First-principles data

crystal & symmetry & case & method & result \\
\hline
Ta$_2$VFe$_3$ & R$\bar{3}$m, #166 & +4.5% (0001) biaxial strain & PBEsol & DOS near E$_F$ (about ±0.2 eV) 1.358 states/eV per atom; maximum atom-resolved spin moment 0.000 Bohr magnetons; E(ε) − E(0) 61.05 meV per atom; ⟨σ$_∥$⟩ (tension positive) 16.20 GPa \\
Hf$_4$Zn$_2$In$_5$ & P2/m, #10 & - & r2SCAN+SOC & DOS near E$_F$ (about ±0.4 eV) 0.354 states/eV per atom \\